substitutional Si_(1−x)Bi_x (Fd-3m, x = 3.12%, [Bi] = 1.5×10²¹ cm⁻³), without spin-orbit coupling, periodic arrangement of neutral dopant atoms, undoped bulk r2SCAN cell dimensions; r2SCAN (remark: not checked against measurements); impurity scattering potential for electrons (rms matrix element times cell volume) at q = 1.15 Å⁻¹ and 0.13 eV from the conduction band edge: 58 eV Å³
the reaction AlCl* → Al* + Cl* on Al/Sc-terminated Al3Sc(111); r2SCAN+rVV10//rev-vdW-DF2 (remark: this method puts whole depositions too far uphill); reaction energy for separately adsorbed reactants and products: -0.01 eV
silicon, nitrogen–oxygen complex (N_{i}–O_{i}), charge +1, Cs symmetry, local vibrational mode: the 4th highest of 6; r2SCAN; kinetic energy fraction of the mode localized on a Si neighbor at 1.74 Å from the defect N: 0.50; kinetic energy fraction of the mode localized on a Si neighbor at 1.72 Å from the defect N: 0.21; fractional contribution of the defect's oxygen atom to the kinetic energy of the mode: 0.11; kinetic energy fraction of the mode localized on a Si neighbor at 1.75 Å from the defect N: 0.07; kinetic energy fraction of the mode localized on a Si neighbor at 1.78 Å from the defect O: 0.03; squared amplitude of the normalized mass-weighted eigenvector on a nearby Si atom (larger value of 2 such atoms): 0.03
gaseous TiCl4(PH3), name: tetrachloro(phosphine)titanium; r2SCAN-D4//ωB97X-D3(BJ) (remark: not checked against measurements; DFT may falsely share the charge between the ion's pieces); adiabatic ionization energy (AIE) with the cation as a loose complex of fragments: 9.11 eV
zinc-blende boron phosphide [F-43m], nickel at the boron position (Ni_{B}); HSE06; Ni–P nearest-neighbour bond length for charge +1: 2.07 angstrom; distance of the Ni atom from the lattice site, charge +1: 0.26 angstrom; Ni–P nearest-neighbour bond length for charge 0: 2.09 angstrom; distance of the Ni atom from the lattice site, charge 0: 0.18 angstrom; Ni–P nearest-neighbour bond length for charge -1: 2.09 angstrom; distance of the Ni atom from the lattice site, charge -1: 0.16 angstrom
the gas-phase dissociative electron attachment e⁻ + MoSF4 → MoF4⁻ + S; CCSD(T)//ωB97X-D3(BJ) (remark: not checked against measurements; a large triples correction); thermodynamic threshold energy at 0 K: 1.33 eV
gaseous SiHF⁺, doublet, cation of: fluorosilylene; ωB97X-D3(BJ); charge on the Si atom from Hirshfeld population analysis (HPA): 0.99 e; charge on the H atom from Hirshfeld population analysis (HPA): 0.08 e; charge on the F atom from Hirshfeld population analysis (HPA): -0.07 e; unpaired spin population on silicon from Hirshfeld analysis: 0.74; unpaired spin population on hydrogen from Hirshfeld analysis: 0.19; unpaired spin population on fluorine from Hirshfeld analysis: 0.07
RuF5(g) + 5/3 NH3(g) → Ru(s) + 5/6 N2(g) + 5 HF(g); r2SCAN+rVV10//rev-vdW-DF2 (remark: this method missed its lab check, putting depositions too far uphill); electronic reaction energy ΔE_r: -2.39 eV; reaction free energy ΔG(T = 200 °C, p_i = 1 bar for each gas): -4.48 eV; reaction free energy ΔG(T = 300 °C, p_i = 1 bar for each gas): -4.87 eV; reaction free energy ΔG(T = 400 °C, p_i = 1 bar for each gas): -5.27 eV
single molybdenum adatom on Co(0001) whose surface layer is a quarter W; RPBE (remark: not checked against measurements; the added element's arrangement is assumed); E_a for hopping along the fast-diffusion direction: 0.553 eV
potassium metal [Cmcm], crystal structure from r²SCAN, cell edges a, b, c in order of increasing length; LAK + Boltzmann transport with a constant mean free path (remark: the same calculation in r2SCAN missed its lab check; in the main functional it relaxed into a higher symmetry); apparent Hall density at T = 295 K based on the magnitude of the average R_H: 1.29 ×10²² cm⁻³; carrier Hall mobility normalised to a mean free path of 1 nm at 295 K: 2.11 cm2/V·s
gas-phase dissociation AlMe2(NEt2) → AlMe2 + NEt2; ωB97M-V//ωB97X-D3(BJ) (remark: not checked against measurements); dissociation energy at 0 K: 4.10 eV
clean W(110) surface, acetic acid adsorbed, at a gas pressure of 10 Pa, in a 1.13 nm² simulation cell; transition-state theory on r2SCAN+rVV10 (remark: the adsorbed molecule has a nearly broken bond); log10 θ_eq of the intact molecule at 250 °C, neglecting reactions: 0.0
single interstitial Nb atom in a-TaN, geometry-optimized from the largest cavities, site average; RPBE on r2SCAN geometries (remark: the same calculation in r2SCAN missed its lab check; a learned potential made the glass; other atoms move most in some hops; single hops understate the barrier to diffusion); lowest hopping barrier (single jump): 2.07 eV; insertion energy at the transition state of the easiest hop, with respect to bulk Nb: 2.49 eV
reaction Ni(iPr-amd)2(g) + 2 SiH4(g) → NiSi2(s) + 2 CH3CH(CH3)NCHCH3(g) + 2/3 CH3CHCH2(g) + 2 CH3CN(g) + 5 H2(g), iPr-amd: N,N'-diisopropylacetamidinate; optB88-vdW//rev-vdW-DF2 (remark: this method missed its lab check, putting depositions too far uphill); electronic reaction energy ΔE_r: 1.63 eV; reaction free energy ΔG(T = 200 °C, p_i = 1 bar for each gas): -3.79 eV; reaction free energy ΔG(T = 300 °C, p_i = 1 bar for each gas): -4.77 eV; reaction free energy ΔG(T = 400 °C, p_i = 1 bar for each gas): -5.75 eV
clean Cu(111) surface, Ge atom (bonded to 3 Cu of the surface) of reacted GeCl2 (split into Ge (on Cu) and 2 × Cl (on Cu)), adsorbed at an areal density of 1.14/nm²; r2SCAN ΔSCF on r2SCAN+rVV10 geometries (remark: its lab check passed, but had no case like this; a 3p hole stands in for the 3d one; other products may be lower); binding energy of the Ge 3d5/2 photoemission line (zero at the Fermi level, calibrated using one measured line): 28.26 eV
the gas-phase ion-pair formation e⁻ + SnH2(PH3) → SnH(PH3)⁺ + H⁻ + e⁻; r2SCAN-D4//ωB97X-D3(BJ) (remark: not checked against measurements); thermodynamic threshold energy at 0 K: 8.48 eV